Calculated properties

## PdAg2 (I4/mmm)
r2SCAN+rVV10 results
bulk modulus B_0: 137 GPa

## Ta5Ag (Cmmm)
DFT (r2SCAN) results
modulus of elasticity in shear: 77 GPa
elastic modulus (E): 205 GPa

## Cd3Al2Ge3O12 (Ia-3d)
hybrid DFT (HSE06) results
calculated VBM–CBM gap: 4.17 eV

## Cu27Pb2Sn24Sb4 (C2/m)
DFT (r2SCAN) results
mean atomic volume: 19.5 Å³ per atom

## Ni3IrAs4S4 (P1)
OFR2 results
magnetic moment: 0.00 Bohr magnetons per atom

## Ba6Hf3O10(O2)2 (C2/m)
r2SCAN+rVV10 results
calculated E_g^dir: 3.34 eV

## copper(II) metavanadate(011) surface (P2_1/c)
DFT (r2SCAN) results
surface formation energy: 0.48 J/m2

## Hf3W4C7 (P6_3/mmc)
DFT (r2SCAN) results
bulk modulus B_0: 332 GPa

## MgZnHfO4 (P4_122)
r2SCAN+U, scaled to measurement results
r2SCAN+U-derived photon energy of Mn(II) emission: 2.56 eV

## Hf6OsTe2 (P-62m)
DFT (PBEsol) results
mean atomic volume: 20.5 Å³ per atom

## Hg4Ti6Ta4O25 (P2)
r2SCAN+U results
density: 7.61 g/cm3
energy above the lowest-energy combination of other phases: 38 meV atom⁻¹

## CdAl2GeAs4 (I-42m)
G0W0 from r2SCAN (with r2SCAN's spin-orbit coupling added) results
calculated direct bandgap E_g,dir (G0W0 with SOC): 1.81 eV
calculated direct QP gap minus fundamental QP gap (G_0W_0, SOC included): 0.00 eV

## CsBC7 (P63/mmc)
DFT (PBEsol) results
density: 2.89 g/cm3
energy above the lowest-energy combination of other phases: -3 meV atom⁻¹

## SrTh3CN3 (I4/mmm)
hybrid DFT (HSE06) results
magnetic moment: 0.00 Bohr magnetons per atom

## dimolybdenum trioxide (Pbcn)
r2SCAN+U results
bulk modulus B_0: 210 GPa

## TiVB3 (Cmcm)
DFT (r2SCAN) results
formation enthalpy: -1.02 eV/atom